Simulation summary

Crystal, Space group, System, Theory, Remark, Formation energy [eV]
Br2 In1 K1, P-3m1, "Br_i[0], 36-atom simulation cell, with respect to the elemental phases", RPBE, doubtful: it includes the strain energy of another functional's geometry, 0.9
Nb1 O4 Zr1, P-4m2, "V_Zr[0], 24-atom simulation cell, with respect to the elemental phases", LDA, doubtful: it includes the strain energy of another functional's geometry, 5.5